Computed values

At the evGW0@r2SCAN level, Bi3NbO7 (No. 20) shows a theoretical energy band gap of 3.0 eV.
At the HSE06 hybrid DFT level, Hg3BeTe4 (No. 160) shows a theoretical energy band gap of 0.5 eV.
At the HSE06 hybrid DFT level, ordered Cd0.6Hg0.4Se (No. 44) shows a theoretical energy band gap of 0.8 eV.
According to PBE0@PBE, elpasolite Cs2NaYBr6 has a theoretical energy band gap of 6.5 eV.
At the HSE12s level, MnNi2 (No. 11) (+3% strain applied along the [100] axis) shows a theoretical energy band gap of 0.0 eV.
According to LDA (VWN), NiAu4 (No. 139) has a theoretical energy band gap of 0.0 eV.
According to HSE03, L10 FeNi has a theoretical energy band gap of 0.0 eV.
According to HSE06 hybrid DFT, Fe2Pd2Ni5 (No. 12) (biaxially strained by +3% in the (010) plane, cell otherwise fixed) has a theoretical energy band gap of 0.0 eV.